Simulation summary

GaSc2N3 (Cmcm), -3% biaxial strain in the (100) plane by BEEF-vdW => theoretical E_gap 1.2 eV
InAl₃N₂P₂ (P3m1) by HSE => theoretical E_gap 0.0 eV
In2Ga5P6Sb (R3m), +0.75% biaxial strain in the (0001) plane by DFT-LDA => theoretical E_gap 0.0 eV
MoRuIrO₆ (P3̄m1), ordered, space group P3̄m1, 0% unlike pairs by r²SCAN => theoretical E_gap 0.0 eV
NbW2MoS8 (P3m1), +2.4% uniaxial strain along [1-100], other dimensions held by r²SCAN+rVV10 => theoretical E_gap 0.0 eV
TiNb2Mn3 (P4/mmm), +3.6% uniaxial strain along [001] by GGA-PBEsol => theoretical E_gap 0.0 eV
BaCaRuAlO6 (F-43m) by GGA-PBEsol (remark: not the ground state) => theoretical E_gap 0.0 eV
lutetium oxyfluoride (LuOF) (R3̄m) by r²SCAN => theoretical E_gap 5.7 eV
VZrInAl (P4mm) by PBEsol+DMFT => theoretical E_gap 0.0 eV
silane (SiH₄) (I4̄3m) by r²SCAN0 => theoretical E_gap 9.3 eV
C2H6Cl2STe (P21), on the lattice of C2H6Cl2SSe by GGA-PBEsol => theoretical E_gap 2.3 eV
CsCrSb2S7 (C2) by PBEsol+DMFT => theoretical E_gap 1.8 eV
Mg6MnAs2 (P-62c) by HSE (remark: not the ground state) => theoretical E_gap 0.0 eV
Cs2NaGaBr6 (Fm-3m) by DD-RSH-CAM => theoretical E_gap 4.1 eV
LaZr (Pm3̄m), in the LaIn lattice by vdW-DF3-opt2 => theoretical E_gap 0.0 eV
Sc₂GaAlN₄ (I4̄), uniaxial strain ε = -3% along [110] by DSH => theoretical E_gap 4.6 eV